Crystal & Space group & Theory & r2SCAN high-frequency relative permittivity \\
\hline
orthorhombic Na$_3$AgS$_2$ & Ibam, orthorhombic & DFT (r2SCAN) & 3.80 \\
monoclinic Ag$_2$InGaO$_4$ & C2/m, monoclinic & DFT (r2SCAN) & 5.36 \\